First-principles data

## Ag₂SbS₃ (Imm2)
LDA results
density of states N(E) averaged over approximately E_F ± 0.2 eV: 0.307 states/eV per atom
VRH shear modulus G: 11.34 GPa
E_VRH: 31.33 GPa
Poisson's ratio from the Hill-averaged bulk and shear moduli: 0.381
polycrystalline longitudinal elastic wave velocity v_l: 3.319 km/s
isotropic aggregate V_S: 1.454 km/s